Task: estimate the rev-vdW-DF2//r2SCAN+rVV10 result for the reaction B2H6 → B2H5* + H* (in which further bonds part too, opening one of the surface's Si-O bonds) on dried a-SiO2 with strained, exposed Si sites and 1.4 free OH/nm² (cell footprint 1.45 nm²) (remark: r2SCAN+rVV10 missed its lab check on barriers; one patch of a glass that a learned potential made; the slab has a lower form).
Answer: ETS − EIS, with the adsorbed state as initial state (IS) 0.57 eV and ETS − E(separated reactants) 0.19 eV

Q: What does ωB97M-V//r2SCAN+rVV10 with a CCSD(T) cluster correction give for the reaction Cl* + H* → HCl(g) (recombinative desorption; both atoms leave one Si atom) with both atoms from the first of two neighbouring top atoms that aren't dimerised (SiH-Cl and SiH-H) on otherwise H-covered Si(001)-2×1, strained by +3.0% in its plane (2.51 nm² cell) (remark: r2SCAN+rVV10 missed its lab check on barriers)?
A: The activation energy is 3.00 eV and the reverse activation energy from the adsorbed products is 0.54 eV.